According to r²SCAN, Fe2Pd6Cu in Fmmm has a lowest zone-center optical phonon frequency (negative if imaginary) of 106.2 cm-1. According to vdW-DF-cx, a (11-20) slab of CoAuIn in P3m1 (film thickness 8.9 Å) has a work function Φ of 4.37 eV. According to HSE06, a slab cut parallel to the (10-10) plane of TiCr<sub>2</sub> (≈8 Å thick, Cr → Mo substitution at the outermost Cr sites) has a near-Fermi-level density of states (DOS, window half-width ≈ 0.2 eV) of 0.667 states/eV per atom. According to r²SCAN, Co<sub>Ir</sub> in LaTa<sub>2</sub>Ir<sub>2</sub> in I4/mmm (1 out of 10) has a lattice constant a of 4.445 Å, a c lattice constant of 10.63 Å, a doped-site bond distance d<sub>avg</sub>, averaged over the 5 nearest neighbours of 2.527 Å and a per-atom volume change ΔV/V<sub>0</sub> of -1.188 %. According to WC, MnAl in P4/mmm has a magnetic moment of 1.12 μB/atom. According to PBEsol+D3, a (100) slab of Cd<sub>2</sub>STe in Pmn2<sub>1</sub> (film thickness 13.1 Å) (remark: doubtful: it includes the strain energy of another functional's geometry) has an E<sub>surf</sub> of 0.43 J/m^2. At the PBEsol level, a (010) slab of Ba<sub>4</sub>PI<sub>5</sub> in C2/m (film thickness 9.7 Å) shows a CBM depth below vacuum of 2.34 eV. According to PBEsol+DMFT, the (110) surface of NiO2F in C2221 (7.9 Å film) has a largest long-lived d-shell local moment in the paramagnetic state of 1.871 μB and a largest instantaneous d-shell magnetic moment of 1.940 μB.